Calculated properties

HSE06 predicts that a film, in (100) orientation, of La2Pd2Ge (around 11 Å in thickness, indices relative to the ordered structure's axes, outermost La exchanged for Y) has a vacuum work function of 3.12 eV. HSE06 predicts that the (001) surface plane of Sr2LaF8 (space group Immm, #71) (18.2 Å thin film) has a vacuum work function of 7.40 eV. r2SCAN+SOC gives the (110) surface plane of BaMg3 (space group Fm-3m, #225) (11.0 Å thin film) a vacuum work function of 2.40 eV. HISS predicts that the (100) surface plane of LaAuAgGe2 (space group I-4m2, #119) (6.5 Å thin film) has a vacuum work function of 3.95 eV.